{"formula": "Ag3Cr3SSe2Te3", "sg": "Cm, #8", "xc": "HSEsol", "magnetic moment per atom [μ_B/atom]": 0.75}
{"formula": "K2MoCl6", "sg": "Fm-3m", "case": "(111) surface, 11.2 Å film", "xc": "revPBE", "magnetic moment per atom [μ_B/atom]": 0.22}
{"formula": "CoIr2", "sg": "Immm, #71", "xc": "PBE", "remark": "doubtful", "magnetic moment per atom [μ_B/atom]": 0.23}
{"formula": "alpha-manganese sulfate", "xc": "LDA", "magnetic moment per atom [μ_B/atom]": 0.83}
{"formula": "Fe5Ni", "sg": "Cmmm", "xc": "PBE", "magnetic moment per atom [μ_B/atom]": 2.30}
{"formula": "Cr2BrCl5", "case": "sheet", "xc": "HSEsol", "magnetic moment per atom [μ_B/atom]": 0.75}
{"formula": "KCrSb2S7", "sg": "C2", "xc": "r2SCAN", "magnetic moment per atom [μ_B/atom]": 0.27}
{"formula": "rutile molybdenum dioxide", "xc": "PBEsol", "magnetic moment per atom [μ_B/atom]": 0.62}
{"formula": "CoAl", "sg": "R-3m", "case": "(11-20) surface, 5.4 Å film", "xc": "LDA", "magnetic moment per atom [μ_B/atom]": 0.36}
{"formula": "HfMo2O8Ti", "sg": "Pmmm, #47", "xc": "PBEsol", "magnetic moment per atom [μ_B/atom]": 0.33}
{"formula": "ramsdellite manganese dioxide (001) surface", "sg": "Pnma, #62", "case": "4.6 Å slab", "xc": "PW91", "remark": "not the ground state", "magnetic moment per atom [μ_B/atom]": 1.00}
{"formula": "Heusler Co2SnTi", "xc": "LDA", "magnetic moment per atom [μ_B/atom]": 0.50, "experiment": "saturation moment per atom 0.482 μB (L2_1)"}
{"formula": "O4TaTi", "sg": "I-4m2, #119", "xc": "PBEsol", "magnetic moment per atom [μ_B/atom]": 0.13}
{"formula": "TiV3O8", "sg": "Immm", "xc": "HSE06", "magnetic moment per atom [μ_B/atom]": 0.25}
{"formula": "NiPd", "case": "slab cut parallel to the (100) plane, thickness ≈ 13 Å, indexed as {111} in the underlying cubic cell", "xc": "PBE", "magnetic moment per atom [μ_B/atom]": 0.55}
{"formula": "Fe6Mn", "sg": "C2/m, #12", "xc": "r2SCAN", "magnetic moment per atom [μ_B/atom]": 2.75}